Computed values

Crystal, Symmetry, System, Method, Remark, Result
NiFe5B6, "Amm2, orthorhombic", -, PBEsol+DMFT, -, largest paramagnetic-state d-shell local moment at long times 0.686 Bohr magnetons; instantaneous d-shell moment (maximum over sites) 1.797 Bohr magnetons
Cr5MgS8, "I-4m2, tetragonal", "neutral Cr vacancy defect (VCr) (6-fold site), 28-atom simulation cell", PBEsol+DMFT, -, largest paramagnetic-state d-shell local moment at long times 3.481 Bohr magnetons; instantaneous d-shell moment (maximum over sites) 3.692 Bohr magnetons
CrTi2ZrN4, I4/mmm, "neutral Zr vacancy, 32-atom cell", PBEsol+DMFT, -, largest paramagnetic-state d-shell local moment at long times 2.851 Bohr magnetons; instantaneous d-shell moment (maximum over sites) 3.127 Bohr magnetons
CrInScF6, "C2, monoclinic", -, PBEsol+DMFT, -, largest paramagnetic-state d-shell local moment at long times 3.930 Bohr magnetons; instantaneous d-shell moment (maximum over sites) 3.957 Bohr magnetons
NiPd6Mn, "P4/mmm, tetragonal", "substitutional Co on the Ni site (CoNi), site fraction 1/4", PBEsol+DMFT, -, largest paramagnetic-state d-shell local moment at long times 4.146 Bohr magnetons; instantaneous d-shell moment (maximum over sites) 4.222 Bohr magnetons
Nb3S4, "P63/m, hexagonal", "substitutional Cu on the Nb site (CuNb), site fraction 1/12", PBEsol+DMFT, -, largest paramagnetic-state d-shell local moment at long times 0.141 Bohr magnetons; instantaneous d-shell moment (maximum over sites) 1.664 Bohr magnetons
PdBaO3, "C2/m, monoclinic", -, PBEsol+DMFT, -, largest paramagnetic-state d-shell local moment at long times 0.000 Bohr magnetons; instantaneous d-shell moment (maximum over sites) 1.106 Bohr magnetons
AuNi4S8, "F-43m, cubic", -, PBEsol+DMFT, -, largest paramagnetic-state d-shell local moment at long times 0.117 Bohr magnetons; instantaneous d-shell moment (maximum over sites) 1.126 Bohr magnetons
chalcopyrite GaCuTe2, -, "substitutional Ru on the Cu site (RuCu), site fraction 1/10", PBEsol+DMFT, -, largest paramagnetic-state d-shell local moment at long times 2.165 Bohr magnetons; instantaneous d-shell moment (maximum over sites) 2.385 Bohr magnetons
CoMnGe(001) surface, "Pnma, orthorhombic", thickness t = 3.5 Å, PBEsol+DMFT, -, largest paramagnetic-state d-shell local moment at long times 3.451 Bohr magnetons; instantaneous d-shell moment (maximum over sites) 3.624 Bohr magnetons
β-Ge3N4, -, "substitutional Ni on the Ge site (NiGe), 16.7% Ni doping", PBEsol+DMFT, -, largest paramagnetic-state d-shell local moment at long times 0.568 Bohr magnetons; instantaneous d-shell moment (maximum over sites) 1.394 Bohr magnetons
SnVW2S8, "Imm2, orthorhombic", "neutral vanadium antisite on the W site, 24-atom simulation cell", PBEsol+DMFT, -, largest paramagnetic-state d-shell local moment at long times 0.987 Bohr magnetons; instantaneous d-shell moment (maximum over sites) 1.958 Bohr magnetons
TaVO4, "I-4m2, tetragonal", "substitutional Ti on the vanadium site (Ti_{V}), site fraction 1/5", PBEsol+DMFT, -, largest paramagnetic-state d-shell local moment at long times 2.146 Bohr magnetons; instantaneous d-shell moment (maximum over sites) 2.362 Bohr magnetons
Fe2PdNi5, Pbam, -, PBEsol+DMFT, -, largest paramagnetic-state d-shell local moment at long times 2.649 Bohr magnetons; instantaneous d-shell moment (maximum over sites) 2.832 Bohr magnetons
Mn5HfO6, "P-6, hexagonal", -, PBEsol+DMFT, not the ground state, largest paramagnetic-state d-shell local moment at long times 4.832 Bohr magnetons; instantaneous d-shell moment (maximum over sites) 4.850 Bohr magnetons
SrCaMo2O8, I-4m2, "neutral O vacancy (site 2 of 2), 36-atom cell", PBEsol+DMFT, -, largest paramagnetic-state d-shell local moment at long times 0.217 Bohr magnetons; instantaneous d-shell moment (maximum over sites) 1.466 Bohr magnetons
perovskite FeSrO3, -, "substitutional vanadium on the Fe site, site fraction 1/7", PBEsol+DMFT, -, largest paramagnetic-state d-shell local moment at long times 3.841 Bohr magnetons; instantaneous d-shell moment (maximum over sites) 3.989 Bohr magnetons
MoZrTi2Te8, -, two-dimensional (2D) nanosheet, PBEsol+DMFT, -, largest paramagnetic-state d-shell local moment at long times 1.501 Bohr magnetons; instantaneous d-shell moment (maximum over sites) 2.284 Bohr magnetons
Sn3Pt2, "P63/mmc, hexagonal", "substitutional Ni on the Sn site (NiSn) (10-fold site), 16.7% Ni doping", PBEsol+DMFT, -, largest paramagnetic-state d-shell local moment at long times 0.519 Bohr magnetons; instantaneous d-shell moment (maximum over sites) 1.032 Bohr magnetons
FeMnTi2, "P4/mmm, tetragonal", -, PBEsol+DMFT, -, largest paramagnetic-state d-shell local moment at long times 0.407 Bohr magnetons; instantaneous d-shell moment (maximum over sites) 1.906 Bohr magnetons; quasiparticle mass enhancement 1.391
Mn4ZrCaSi4, "P4/mmm, tetragonal", "substitutional Al on the Si site (AlSi) (site 2 of 2), site fraction 1/16", PBEsol+DMFT, -, largest paramagnetic-state d-shell local moment at long times 2.024 Bohr magnetons; instantaneous d-shell moment (maximum over sites) 2.642 Bohr magnetons
AlCo4La, "P-6m2, hexagonal", "substitutional Ba on the La site (BaLa), site fraction 1/6", PBEsol+DMFT, -, largest paramagnetic-state d-shell local moment at long times 0.785 Bohr magnetons; instantaneous d-shell moment (maximum over sites) 1.602 Bohr magnetons
RhTaBaO6, "P312, trigonal", -, PBEsol+DMFT, -, largest paramagnetic-state d-shell local moment at long times 1.368 Bohr magnetons; instantaneous d-shell moment (maximum over sites) 1.865 Bohr magnetons
CoRuZrSc(110) surface, "P4mm, tetragonal", thickness t = 9.0 Å, PBEsol+DMFT, -, largest paramagnetic-state d-shell local moment at long times 0.267 Bohr magnetons; instantaneous d-shell moment (maximum over sites) 1.462 Bohr magnetons; quasiparticle mass enhancement 1.207